Simulation summary

C₁₅H₁₃N₃O₂ [P1̄] was studied in HSE06, where its calculated band gap equals 4.0 eV. Cs2MnSnTe4 [Fddd] was studied in r2SCAN+rVV10, where its slope of Eg versus pressure equals -157 meV/GPa, its calculated ∂Eg/∂(ln V) equals 2.09 eV, its calculated volume deformation potential of the minimum direct band gap equals 1.81 eV, its logarithmic volume derivative of the magnetic moment equals 0.02 and its inverse volume compressibility equals 13.2 GPa. Y₂Fe₂Ni₁₅ [R3̄m] was studied in r²SCAN, where its resistivity × MFP, worst axis equals 16.4 ×10⁻¹⁶ Ω m² and its degree of transport spin polarisation equals 60 %. Within r2SCAN+rVV10, CsNiUTe₃ [Cmcm] is found to have a minimum nickel–tellurium bond distance d_min of 2.58 Å, a minimum uranium–tellurium bond distance d_min of 3.00 Å and a minimum cesium–tellurium bond distance d_min of 3.77 Å. C₁₇H₁₄O₃ [P1̄] was studied in r2SCAN+rVV10, where its number of 2p electrons per carbon atom in filled states equals 2.7, its normalized first moment of the occupied C 2p projected density of states about the VBM equals -5.13 eV, its number of 1s electrons per hydrogen atom in filled states equals 0.7, its normalized first moment of the occupied H 1s projected density of states about the VBM equals -5.84 eV, its number of 2p electrons per oxygen atom in filled states equals 4.3 and its normalized first moment of the occupied O 2p projected density of states about the VBM equals -4.26 eV. Within r²SCAN, LaCo2Sb2 [I4/mmm] is found to have a D(EF) of 0.42 per eV per atom. Within r2SCAN+rVV10, Ba₄AsSBr₂ [P2/m] is found to have a D(EF) of 0.30 per eV per atom. grossite monocalcium dialuminate was studied in r²SCAN, where its average net Bader charge per Ca atom equals 1.64 e, its average net Bader charge per Al atom equals 2.57 e and its average net Bader charge per O atom equals -1.70 e. Ca₂Rh₄SbAs₃ [P4̄m2] was studied in r²SCAN, where its unscreened Drude plasma energy equals 3.54 eV, its smallest principal value of unscreened ħω_p equals 2.10 eV, its lowest plasmon energy ħω_pl equals 17.75 eV, its −ε1/ε2 at 633 nm equals 0.44, its fraction of incident sunlight absorbed by an opaque specimen equals 43 % and its T_lum (film thickness 10 nm) equals 40 %. alpha-AgCuPO₄ was studied in r²SCAN, where its mh* (∥ c) equals 9.4 m0 and its b-axis hole effective mass equals 14 m0. Ba₅In₄Bi₅ [P4nc] was studied in r2SCAN+rVV10, where its bulk elastic modulus equals 34 GPa. Ni5SnS [P4/mmm] was studied in r²SCAN, where its number of 3d electrons per nickel atom in filled states equals 8.9, its barycentre of the filled part of the Ni 3d band referenced to the Fermi energy equals -2.17 eV, its number of 5s electrons per tin atom in filled states equals 1.4, its barycentre of the filled part of the Sn 5s band referenced to the Fermi energy equals -9.13 eV, its number of 5p electrons per tin atom in filled states equals 3.1 and its barycentre of the filled part of the Sn 5p band referenced to the Fermi energy equals -4.66 eV.